At the PBEsol ΔSCF on r2SCAN+rVV10 geometries level, an O atom (bonded to C and Si; accepting an H bond from O; one of 3 alike) of intact adsorbed Si(OEt)4 on amorphous InGaZnO4 with 6.9 OH per nm² (coverage 0.86 per nm²) (remark: not checked against measurements; one small patch, and a learned potential made the glass; the surface is metastable, as it has a lower form; partly dissociated, with a bond stretched by over 18%; a bond of the surface opens) shows a core-level O 1s binding-energy shift (relative to O bonded to C and Si in gaseous Si(OEt)4) of -1.45 eV.
At the RPBE ΔSCF on r2SCAN+rVV10 geometries level, an O atom (bonded to Mo, and to 3 Mo of the surface) of intact adsorbed MoO2Cl2 on Mo(110) (clean surface) (surface concentration Γ = 0.89 nm⁻²) (remark: not checked against measurements; partly dissociated, with a bond stretched by over 18%; at best metastable, as a reacted form is lower) shows a core-level O 1s binding-energy shift (relative to O bonded to Mo in gaseous MoO2Cl2, after adding the adsorbate-free surface's work function) of -2.94 eV.
According to HSE06 ΔSCF on r2SCAN+rVV10 geometries, an O atom (in CH3O3S; bonded to S; accepting an H bond from O) of the adsorbed product of the step OH* + MeSO3H → O3SMe* + H2O on hydroxylated hexagonal La2O3(0001) with a surface OH concentration of 10.0 × 10¹⁴ cm⁻² (surface concentration Γ = 0.83 nm⁻²) (remark: its lab check passed, but had no case like this; one of several forms of this termination; the surface is metastable, as it has a lower form; the substrate's O line converged slowly; the product may have lower forms; a little less sure, as it converged slowly) has a core-level O 1s binding-energy shift (relative to the substrate's own line) of 4.11 eV.
According to r2SCAN ΔSCF, an O atom (of a hydroxyl; neighbours Ga at 1.84 Å (which has 4 O), Zn at 2.15 Å (4 O), In at 2.64 Å (5 O); H at 0.994 Å; 0.99 Å from the defect) at interstitial H (charge -1; as a hydroxyl; nearest metals Ga at 2.3 Å, Zn at 2.6 Å, Ga at 2.7 Å, Zn at 2.9 Å and Zn at 3.3 Å) in amorphous In-Ga-Zn oxide (In:Ga:Zn = 1:3:2) (remark: a learned potential made the glass; metals trap two of the electrons, and in HSE06 such forms are almost never as stable as charge +1; without the cell's charged background, about 0.2 eV higher per unit of positive charge) has a core-level O 1s binding-energy shift (relative to its element's mean in the defect-free film) of 0.43 eV.
At the HSE06 ΔSCF on r2SCAN geometries level, a defect pair of hafnium at the silicon position and phosphorus at the silicon position in α-quartz SiO2 (charge +1, atom: O with 1 P at 1.51 Å and 1 Hf at 2.00 Å, 1.5 Å from the defect) (remark: such values missed their lab check) shows a core-level O 1s binding-energy shift (relative to the perfect crystal) of 1.70 eV.
According to HSE06 ΔSCF on r2SCAN geometries, an O atom (of a hydroxyl; neighbours Ga at 1.94 Å (which has 4 O), Zn at 2.19 Å (5 O), Zn at 2.31 Å (4 O); H at 0.973 Å; 0.97 Å from the defect) at interstitial H (charge +1; as a hydroxyl; nearest metals Zn at 2.4 Å, Ga at 2.5 Å, In at 2.7 Å, Zn at 2.8 Å and Ga at 3.1 Å) in amorphous mixed oxide of indium, gallium and zinc in the atomic proportions 2:1:1 (remark: a learned potential made the glass; without the cell's charged background, about 0.2 eV higher per unit of positive charge) has a core-level O 1s binding-energy shift (relative to its element's mean in the defect-free film) of 1.90 eV.
At the PBEsol ΔSCF on HSE06 geometries level, an O atom (bonded to 2 Si at 1.61 to 1.62 Å with an angle of 159°; 3.5 Å from the defect's centre; 0.2 Å into the Si from the interface) at a Si dangling bond (backed by three O) (charge 0; spin moment 1 μB; 2.6 Å into the amorphous SiO2 from the interface) in a stack of (001)Si/SiO2 structure (model no. 2) (remark: atoms' shifts narrowly missed their lab check; one small model of the interface; the mean of any spin-split line; includes this model's interface dipole) shows a core-level O 1s binding-energy shift (relative to the mean line inside the amorphous SiO2 without the defect) of -1.12 eV.
According to HSE06 ΔSCF on r2SCAN geometries, an O atom (neighbours Zn at 2.06 Å (which has 4 O), In at 2.14 Å (6 O), In at 2.15 Å (6 O), In at 2.20 Å (5 O)) in amorphous mixed oxide of indium, gallium and zinc in the atomic proportions 4:2:3 (quenched sample no. 1, free of defects) (remark: not checked against measurements; a learned potential made the glass) has a core-level O 1s binding-energy shift (relative to its element's mean in the defect-free film) of 0.11 eV.